Computed values

| Compound | Symmetry | System | Functional | Result | experiment |
|---|---|---|---|---|---|
| orthorhombic Sn₂In₂Ba₃ | Immm | (001) facet | r2SCAN meta-GGA | work function 1.85 eV | - |
| Cu2Ga2SeS3 | C2 | - | HSE06+D3 | calculated band gap 2.13 eV | CuGaS1.5Se0.5 (alloy, I-42d): optical gap 2.14 eV (absorption) |
| orthorhombic Al₂Ru₃Ge | Cmmm | - | r2SCAN meta-GGA | formation energy -0.60 eV per atom | - |
| orthorhombic FeSi₂ | - | (110) facet, NSP calculation | r2SCAN meta-GGA | surface energy 1.91 J/m² | - |
| tetragonal Co₅Fe₄ | I4/mmm | - | r²SCAN+rVV10 | largest atomic moment 2.93 μB; magnetisation 2.38 T; size of the spin polarisation at Fermi level 58 %; lead of parallel spins over the best other order 225 meV per magnetic atom | - |
| rhombohedral InScSe₂ | R3̄m | - | HSE06 hybrid DFT | magnetic moment 0.00 μB per atom | - |
| tetragonal PtLi₂F₆ | P4₂/mnm | - | r²SCAN+rVV10 | magnetic moment 0.00 μB per atom | - |
| rock-salt LuS | Fm-3m | (100) surface | r2SCAN meta-GGA | work function 2.35 eV | - |
| Hf7TiO16 | P2 | - | r2SCAN meta-GGA | density 8.98 g/cm³; energy above competing phases 30 meV/atom; cohesive energy 7.66 eV/atom | - |
| hexagonal Pt₄Pd₃ | P6₃/m | - | r2SCAN meta-GGA | volume 15.2 Å³ per atom | - |
| SrCaU2O8 | R-3m | Rh on Sr's site | r²SCAN, against HSE06's band edges | defect's donor level, below the conduction-band bottom 1.23 eV; defect's acceptor level, above the valence-band top 2.70 eV; defect's deepest level, from the nearer band edge 1.23 eV | - |
| tetragonal BiRh₂₃Nb₈ | P4/mmm | - | r2SCAN meta-GGA | bulk modulus 259 GPa | - |
| monoclinic HgAg₂GeS₄ | Pc | - | HSE06 hybrid DFT | calculated band gap 1.56 eV | - |
| orthorhombic NbTe₅ | Cmcm | (010) facet | the study of adsorption in HSE06+D4 (starting from r²SCAN's structures) | adsorption energy of H by HSE06+D4 0.69 eV | - |
| Mg3Sc4O9 | R3 | - | r2SCAN meta-GGA | depth of the self-trapped electron's level 1.97 eV; electron self-trapping energy 0.77 eV; depth of the level of an electron self-trapped on Sc 1.97 eV | - |
| monoclinic Cd₂HgO₃ | C2/m | - | r2SCAN meta-GGA | density 8.89 g/cm³; energy above competing phases 6 meV/atom; cohesive energy 2.84 eV/atom | - |